{"compound": "monoclinic hafnia", "space_group": "P2₁/c", "system": "F–S complex (Fᵢ–S_O), charge 0, spin 1/2, on the O site with 3 Hf at a mean 2.08 Å, about C1 symmetry, nucleus: Hf with 7 O at 2.04 to 2.24 Å, 4.08 Å from the atom with the most spin", "method": "HSE06", "remark": "this charge is never the stable one; the isotropic part lacks core polarization", "¹⁷⁷Hf A-tensor eigenvalue of smallest magnitude [MHz]": 9.90, "principal component of A(¹⁷⁷Hf) with the second-largest magnitude [MHz]": 10.1, "hafnium-177 hyperfine interaction tensor eigenvalue farthest from zero [MHz]": 16.4}